Calculated properties

platinum(II) fluoride (PtF2) in Pa-3, no. 205 by r²SCAN → theoretical VBM–CBM gap 0.00 eV